Computed values

## CsWOF5 (Imm2)
HSE06+D3 results
heat of formation: -2.7 eV per atom

## TbSb (terbium monoantimonide) (Fm-3m)
PBE results
heat of formation: -1.2 eV per atom

## K2NiF4-type Rb2ZnF4 (I4/mmm)
PBE results
heat of formation: -2.6 eV per atom

## LiMoO2 (Fd-3m)
r²SCAN+U+rVV10 results
heat of formation: -2.0 eV per atom

## K3ZnH5 (I4/mcm)
HSE06 results
heat of formation: -0.3 eV per atom

## SrMg2Sb2 (P-3m1)
r²SCAN+rVV10 results
heat of formation: -0.9 eV per atom

## Ca2CrO3 (Immm)
r²SCAN+U results
heat of formation: -2.8 eV per atom

## Li5AuO4 (I-4)
r²SCANh results
heat of formation: -1.6 eV per atom

## GdAlO3 (gadolinium orthoaluminate) (I4/mcm)
r2SCAN results
heat of formation: -3.6 eV per atom
observed: GdAlO3 (perovskite, Pnma): formation enthalpy -1785 kJ/mol (298 K)

## NaCuMnS2 (P3m1)
r2SCAN results
heat of formation: -1.0 eV per atom

## FeNbO4 (C2/m)
r²SCAN+U+rVV10 results
heat of formation: -2.4 eV per atom

## LuRh3C (Pm-3m)
r2SCAN results
heat of formation: -0.6 eV per atom

## HSiBO3 (R3)
r2SCAN results
heat of formation: -2.2 eV per atom

## Nd2FeAlO6 (P21/m)
r²SCAN+U results
heat of formation: -3.2 eV per atom

## CoTi2O4 (C2/m)
r²SCAN+U results
heat of formation: -2.6 eV per atom

## Tl2BaGeTe4 (I-42m)
r²SCAN+rVV10 results
heat of formation: -0.7 eV per atom